First-principles data

We ran r²SCAN on the Fe-Tl compound FeTl2 (I4_1/amd) and found that its calculated bandgap energy is 0.0 eV.
We ran vdW-DF-cx on La3Ni2Ge2 (Immm) and found that its calculated bandgap energy is 0.0 eV.
When SnPt2S3Se3 (P3m1) is calculated with rev-vdW-DF2, the calculated bandgap energy is 0.6 eV.
We ran PBEsol+DMFT on WMo2O8 (P-3m1) (+3% biaxial strain in the (001) plane) and found that its calculated bandgap energy is 0.0 eV.